First-principles data

* Ge4SSeTe2 in Cmmm: PET-OMAD-S (machine-learned potential) (remark: without LO-TO splitting) highest optical phonon frequency at Γ 197 cm-1
* Cr2Pd3Pt5 intermetallic in Pm, spins ferromagnetic: hybrid DFT (HSE06) (remark: doubtful: the cell isn't fully relaxed) E_f -0.23 eV per atom
* ScMnPd6 intermetallic in P4/mmm: DFT (LDA) compression modulus 194 GPa
* CoFe6Ni7 intermetallic in P4/mmm, at 1.5 GPa: DFT-PBEsol total magnetic moment per atom 1.49 Bohr magnetons per atom
* Mg2Pb2ZnSe5 in Imm2: DFT (r2SCAN) volume per atom 30.2 Å³/atom
* NiGa2S4 in C2/m, -4.5% biaxial strain in the (001) plane: DFT (LDA) D(E) averaged from about 0.4 eV below to about 0.4 eV above EF 0.398 states/eV per atom, largest local spin magnetic moment μ_spin 0.390 μB
* CuGeF4 in C2/c: PET-OMat-S (machine-learned potential) softest optical mode frequency at q = 0 (negative if unstable) -124.3 cm-1
* Ta7Ni intermetallic in I4/mmm: PET-OMat-S (machine-learned potential) E_f 0.01 eV per atom
* Zr2O (zirconium oxide) in P4_2/mnm: HISS D(E) averaged from about 0.2 eV below to about 0.2 eV above EF 0.344 states/eV per atom
* MoSbF6 in R-3: r2SCANh total magnetic moment per atom 0.38 Bohr magnetons per atom
* YRu2Li3 intermetallic in P6/mmm: PBEsol+DMFT calculated energy band gap 0.00 eV
* Cu2InGa4 in C2/m: optB88-vdW D(E) averaged from about 0.2 eV below to about 0.2 eV above EF 0.323 states/eV per atom